Simulation summary

We ran RPBE-D3//r2SCAN+rVV10 on BuOH adsorbed on hydroxylated monoclinic HfO2(-111), with 2.3 terminal OH and 2.3 bridging OH per nm² (coverage 0.76 per nm², intact) (remark: not checked against measurements) and found that its adsorbate binding energy E$_{b}$ (more negative = stronger binding) is -1.29 eV. When hexafluorobutadiene adsorbed on Si(100)-(2×1), with one Cl on each dimer atom (coverage 0.85 per nm², intact) is calculated with rev-vdW-DF2//r2SCAN+rVV10 (remark: not checked against measurements), the adsorbate binding energy E$_{b}$ (more negative = stronger binding) is -0.27 eV. When NH$_{2}$/O-terminated TiN(111), O filling the next N layer, one in three O bearing H (coverage 1.08 per nm², intact) is calculated with vdW-DF2 (remark: not checked against measurements; an idealized termination; at best metastable, as a reacted form is lower in r2SCAN+rVV10; a bond of the surface opens), the adsorbate binding energy E$_{b}$ (more negative = stronger binding) is -2.62 eV. When CH3C(CH3)NH adsorbed on Si-terminated hexagonal MoSi2(10-11) is calculated with r2SCAN+rVV10//rev-vdW-DF2 (remark: the same calculation in rev-vdW-DF2 missed its lab check), the adsorption energy ΔE$_{ads}$ (exothermic negative) is -2.12 eV and the formation energy E$_{f}$ with respect to gaseous CH$_{4}$, NH$_{3}$ and H$_{2}$ is 1.40 eV. When RuO$_{3}$(ads) on Si-precovered Ru(0001) with an Si areal density of 15.7 × 10^14 cm⁻² (1.02 nm² cell) is calculated with rev-vdW-DF2 (remark: this method missed its lab check on clean surfaces; the surface itself rearranges; an adsorbed state may be short-lived; the layer is metastable), the adsorption energy ΔE$_{ads}$ (exothermic negative) is -5.96 eV and the adsorption energy penalty vs. the clean surface (positive = weaker binding) is -1.03 eV. We ran RPA+rSE@PBEsol//r2SCAN+rVV10 on WF$_{6}$ on amorphous SiO$_{2}$ with 4.1 OH/nm² (coverage 0.69 per nm², intact) (remark: not checked against measurements; one small patch, and a learned potential made the glass; the surface is metastable, as it has a lower form; at best metastable, as a reacted form is lower in r2SCAN+rVV10) and found that its adsorbate binding energy E$_{b}$ (more negative = stronger binding) is -0.54 eV. When AlMe3 adsorbed on hydroxylated tetragonal SrTiO3(001), SrO-ended, with 3.3 OH that bridge two Sr and 3.3 lattice OH per nm² (coverage 0.83 per nm², intact) is calculated with rev-vdW-DF2//r2SCAN+rVV10 (remark: not checked against measurements; the real surface's reconstruction is left out; counts from the monomer, though the vapour can be largely dimers; the surface is metastable, as it has a lower form; a bond of the surface opens), the adsorbate binding energy E$_{b}$ (more negative = stronger binding) is -2.21 eV. We ran RPBE//rev-vdW-DF2 on Al(CH2CHCH2)(CH3)2 adsorbed on Al/Co-terminated CoAl(110) (remark: the same calculation in rev-vdW-DF2 missed its lab check; a bond is so stretched that an adsorbate may be little more than its pieces; some starts fell apart, so it may be short-lived) and found that its adsorption energy ΔE$_{ads}$ (exothermic negative) is -1.25 eV and its E$_{form}$ (ref. Al(s), CH$_{4}$(g), H$_{2}$(g)) is 3.78 eV. We ran optB88-vdW//rev-vdW-DF2 on atomic I adsorbate on the RuAl(100) surface with Al termination (remark: the same calculation in rev-vdW-DF2 missed its lab check) and found that its adsorption energy ΔE$_{ads}$ (exothermic negative) is -3.16 eV and its formation energy relative to HI(g) and H$_{2}$(g) is -2.08 eV. When SiH$_{2}$I$_{2}$ adsorbed on the Si-terminated CoSi$_{2}$(111) surface precovered with 16.1 Si atoms/nm² (1.12 nm² cell) is calculated with rev-vdW-DF2 (remark: this method missed its lab check on clean surfaces), the adsorption energy ΔE$_{ads}$ (exothermic negative) is -0.52 eV and the adsorption energy penalty vs. the clean surface (positive = weaker binding) is 0.01 eV. We ran rev-vdW-DF2//r2SCAN+rVV10 on GeCl$_{4}$ on hydroxylated anatase TiO$_{2}$(001) with 4.7 terminal OH per nm² (coverage 0.78 per nm², intact) (remark: not checked against measurements; the real surface's reconstruction is left out) and found that its adsorbate binding energy E$_{b}$ (more negative = stronger binding) is -0.41 eV. We ran RPBE-D3//r2SCAN+rVV10 on B$_{2}$H$_{6}$ on clean InP(110) (coverage 0.68 per nm², intact) (remark: the same calculation in r2SCAN+rVV10 missed its lab check) and found that its adsorbate binding energy E$_{b}$ (more negative = stronger binding) is -0.27 eV. We ran RPA+rSE@PBEsol//r2SCAN+rVV10 on BCl$_{3}$ adsorbed on clean Ge(100)-(2×2), primitive cell, buckled dimers (coverage 0.78 per nm², intact) (remark: not checked against measurements; partly dissociated, with a bond stretched by over 18%; at best metastable, as a reacted form is lower in r2SCAN+rVV10) and found that its adsorbate binding energy E$_{b}$ (more negative = stronger binding) is -0.97 eV. We ran HSE06-D3//r2SCAN+rVV10 on HfCl$_{4}$ on mixed Cl/NH-terminated β-Si$_{3}$N$_{4}$(0001), 6.0 Cl and 6.0 NH per nm² (coverage 0.67 per nm², intact) (remark: not checked against measurements) and found that its adsorbate binding energy E$_{b}$ (more negative = stronger binding) is -0.46 eV. When AlEt3 adsorbed on Si0.5Ge0.5(100)-(2×1), with one H on each dimer atom (coverage 0.82 per nm², intact) is calculated with rev-vdW-DF2//r2SCAN+rVV10 (remark: not checked against measurements; one random arrangement of the alloy; counts from the monomer, though the vapour can be largely dimers; at best metastable, as a reacted form is lower in r2SCAN+rVV10), the adsorbate binding energy E$_{b}$ (more negative = stronger binding) is -0.69 eV. When atomic N adsorbed on fluorinated rutile SnO2(110), with 4.7 terminal F and 4.7 bridging F per nm² (coverage 0.78 per nm²) is calculated with ωB97M-V//r2SCAN+rVV10 (remark: not checked against measurements; depends on the slab's thickness; at best metastable, as a reacted form is lower in r2SCAN+rVV10), the adsorbate binding energy E$_{b}$ (more negative = stronger binding) is -0.09 eV and the E$_{ads}$ (vs. ½ N$_{2}$) is 4.92 eV. We ran rev-vdW-DF2//r2SCAN+rVV10 on AsH3 adsorbed on amorphous InGaZnO4 with 6.9 OH per nm² (coverage 0.86 per nm², intact) (remark: not checked against measurements; one small patch, and a learned potential made the glass; the surface is metastable, as it has a lower form) and found that its adsorbate binding energy E$_{b}$ (more negative = stronger binding) is -0.37 eV. We ran r2SCAN+rVV10//rev-vdW-DF2 on ZnCl$_{2}$ adsorbed on the Rh (111) facet (remark: the same calculation in rev-vdW-DF2 missed its lab check; some starts fell apart, so it may be short-lived; the slab's lower magnetic state isn't used) and found that its adsorption energy ΔE$_{ads}$ (exothermic negative) is -2.27 eV and its E$_{form}$ (ref. Zn(s), HCl(g), H$_{2}$(g)) is -3.00 eV. When SiCl$_{2}$* on NiSi(010) (Ni/Si termination, cell with b < a < c) is calculated with r2SCAN+rVV10//rev-vdW-DF2 (remark: the same calculation in rev-vdW-DF2 missed its lab check), the adsorption energy ΔE$_{ads}$ (exothermic negative) is -3.19 eV and the formation energy E$_{f}$ with respect to gaseous HCl, SiH$_{4}$ and H$_{2}$ is -3.10 eV. We ran optB88-vdW//rev-vdW-DF2 on SiCl$_{2}$(ads) on the mixed Sc–Si termination of ScSi(010) (unit cell edges c < a < b) (remark: the same calculation in rev-vdW-DF2 missed its lab check) and found that its adsorption energy ΔE$_{ads}$ (exothermic negative) is -3.29 eV and its formation energy E$_{f}$ with respect to gaseous HCl, SiH$_{4}$ and H$_{2}$ is -3.54 eV. We ran RPBE-D3//r2SCAN+rVV10 on MoOCl4 adsorbed on amorphous Si2N2O with 1.7 NH2, 3.4 OH and 3.4 NH per nm² (coverage 0.85 per nm², intact) (remark: not checked against measurements; the gap nearly closes, so it's sensitive to the cell and method; one small patch, and a learned potential made the glass; the surface is metastable, as it has a lower form) and found that its adsorbate binding energy E$_{b}$ (more negative = stronger binding) is -0.98 eV. We ran rev-vdW-DF2 on atomic F adsorbed on Mo(321) precovered with 23.4 B per nm² (1.11 nm² cell) (remark: this method missed its lab check on clean surfaces; the surface itself rearranges; the layer rearranges into a lower form than its reference) and found that its adsorption energy ΔE$_{ads}$ (exothermic negative) is -4.98 eV and its adsorption energy penalty vs. the clean surface (positive = weaker binding) is 0.83 eV. We ran rev-vdW-DF2 on the Si-terminated C49-TiSi$_{2}$(021) slab (cell edges a < c < b) with adsorbed HBr (remark: this method missed its lab check; some starts fell apart, so it may be short-lived) and found that its adsorption energy ΔE$_{ads}$ (exothermic negative) is -0.27 eV. When a freestanding MoS$_{2}$ monolayer with adsorbed HF (coverage 0.72 per nm², intact) is calculated with HSE06-D3//r2SCAN+rVV10 (remark: not checked against measurements), the adsorbate binding energy E$_{b}$ (more negative = stronger binding) is -0.16 eV.